DFT results

## MgS in P3m1
DFT-HSE06 results
computed minimum direct band gap: 4.16 eV

## Ta2O3BrCl3 in C2/m
r²SCAN+D4 results
net spin moment: 0.0 Bohr magnetons per atom

## Cs2PtTe in P-3m1
r²SCAN+rVV10 results
mass per unit volume: 5.95 g/cm^3
cohesive energy: 3.20 eV atom⁻¹

## MgPdAs in F-43m, compare: mixture
BEEF-vdW against the same mixture results
reaction energy for formation from competing phases with the BEEF-vdW functional: 41 meV per atom

## HfTiNi in Ima2
DFT-r2SCAN results
net spin moment: 0.0 Bohr magnetons per atom

## claudetite II (As2O3) in P21/c
DFT-r2SCAN results
mass per unit volume: 4.03 g/cm^3
energy above the convex hull of competing phases: -118 meV per atom
cohesive energy: 4.12 eV atom⁻¹
experiment: density = 4020 kg/m³ (monoclinic (claudetite II)), cohesive energy = 4.1007 eV per atom (claudetite, 0 K)

## Sr2ZnAlGe2 in P-6m2
DFT-r2SCAN results
net spin moment: 0.0 Bohr magnetons per atom

## TiGeO4 in I-4m2
DFT-r2SCAN results
ε(0): 16

## CuBe in Pm-3m
r²SCAN with the coupling to phonons results
r2SCAN Sommerfeld coefficient: 1.45 mJ/(mol K²)

## CoNbTe2 in Cmce
DFT-PBE results
ΔE_f: -0.4 eV atom⁻¹

## LuCoNi3P2 in Pmn21
DFT-r2SCAN results
mass per unit volume: 9.02 g/cm^3
energy above the convex hull of competing phases: 27 meV per atom
cohesive energy: 5.07 eV atom⁻¹
DOS at the Fermi level: 0.50 per eV per atom

## CsAc2CuTeS3 in Cmcm
DFT-r2SCAN results
V/N: 32 A^3/atom

## Li2Mg2TeO6 in C2/m
DFT-r2SCAN results
remark: without LO-TO splitting
highest phonon wavenumber at q = 0 (without LO–TO splitting): 675 cm^-1

## Ti4NbTc in C2/m
DFT-PBEsol results
ΔE_f: -0.2 eV atom⁻¹

## BaB2C4 in Ama2
DFT-r2SCAN results
V/N: 13 A^3/atom

## LaScSb in I4/mmm
r²SCAN+rVV10 results
mass per unit volume: 5.91 g/cm^3
cohesive energy: 4.79 eV atom⁻¹
DOS at the Fermi level: 0.698 per eV per atom

## YNb3S6 in Cm, temperature: 300
Boltzmann equation in r²SCAN results
average κ_L at 300 K (BTE, r2SCAN): 11.76 W/mK
off-diagonal fraction κ_OD/κ_L at 300 K (BTE, r2SCAN): 1 %

## Hf2TiPb in I4/mmm
DFT-r2SCAN results
ΔE_f: -0.1 eV atom⁻¹

## Th2CuSi3 in P-6m2
DFT-PBEsol results
V/N: 20 A^3/atom

## MgNi6CuN2 in Fm-3m
DFT-r2SCAN results
remark: the magnetic order is undecided
net spin moment: 0.1 Bohr magnetons per atom

## Tl2ReNCl4 in P4mm
DFT-HSE06 results
computed minimum direct band gap: 1.89 eV

## IrAsSe in P213
r²SCAN, of the electrons alone, at long wavelengths results
linear birefringence: 0.000
refractive index: 3.887

## SrPb(CO3)2 in R3m
DFT-PBEsol results
ΔE_f: -1.9 eV atom⁻¹

## Sr2ZrO4 in Pbca
DD-r²SCANH with spin-orbit coupling results
computed electronic band gap: 6.5 eV

## CsBaAs in P63/mmc
r²SCAN+rVV10 results
V/N: 36 A^3/atom

## CaZn in Cmcm
r²SCAN, from the optical spectrum results
plasma frequency of the conduction electrons: 5.13 eV

## Ba2GeTe4 in P21/m
DFT-r2SCAN results
net spin moment: 0.0 Bohr magnetons per atom

## KS2Cl7 in P-1
DFT-r2SCAN results
mass per unit volume: 2.06 g/cm^3
energy above the convex hull of competing phases: 45 meV per atom
cohesive energy: 2.20 eV atom⁻¹

## K4Ba2Sb2O in I4/mmm
r²SCAN, of the electrons alone, at long wavelengths results
refractive index: 2.506
linear birefringence: 0.120

## CaYb2Ga2H2 in I4/mmm
DFT-r2SCAN results
energy above the convex hull of competing phases: 15 meV per atom
DOS at the Fermi level: 0.64 per eV per atom

## Re2C in P63/mmc
DFT-PBEsol results
ΔE_f: -0.1 eV atom⁻¹

## TlCrSnS4 in P2/m
r²SCAN+rVV10 results
splitting between the top two valence bands at the VBM: 0.36 eV
closest approach in energy of the next band to the lowest conduction band in the vicinity of the CBM: 0.19 eV
minimum splitting between the top two valence bands near the VBM: 0.19 eV